Calculations on CsCl-type YCd with rSCAN yield a density of states within about 0.2 eV of the Fermi energy of 0.880 states/eV per atom and an average Fermi velocity of 4.141 10⁵ m/s.

Calculations on Ni2CoRuSi8 (P2/m) (biaxial ε∥ = -3%, (001) plane) with PBE yield an atomic volume of 13.3 Å^3/atom.

With PET-OMat-S (machine-learned potential), we obtain for OsMnSr2O6 (P4/mmm) a bulk modulus B0 of 128 GPa.

Calculations on PtNiSi (P63/mmc) with PBE yield an a-axis lattice constant of 3.999 Å, a c of 5.564 Å, a theoretical density of 12.15 g/cc and an average nearest-neighbor distance ⟨dNN⟩ of 2.438 Å.

With PBEsol, we obtain for Sn2InAu (P4mm) ((001) plane strained biaxially by +1.5%, remaining dimensions unchanged) an average nearest-neighbor distance ⟨dNN⟩ of 3.067 Å, a shortest Au–neighbor distance in the first coordination shell of 2.980 Å and a longest Au bond length in the first coordination shell of 3.438 Å.

Calculations on CoIrSi2 (P4/mmm) with PET-OMat-S (machine-learned potential) (remark: doubtful: it relaxed to a cell whose proportions differ from the given one's by over 8%) yield an arithmetic mean of the Voigt and Reuss shear moduli of 49.10 GPa, a VRH-averaged elastic modulus E of 137.0 GPa, an elastic stiffness c11 of 338.3 GPa, an elastic stiffness c12 of 133.3 GPa, an elastic stiffness c13 of 193.9 GPa and an elastic stiffness c33 of 250.0 GPa.

Calculations on WO3 (Cmcm) (biaxial ε∥ = +0.8%, (010) plane) with PBE yield a theoretical E_gap of 1.25 eV. As measured, unstrained WO3 (P21/c) has a band gap of 2.6 eV.

Calculations on Mo5ZrN6 (C2/m) (biaxial ε∥ = +3%, (010) plane) with PBEsol yield an atomic volume of 10.5 Å^3/atom.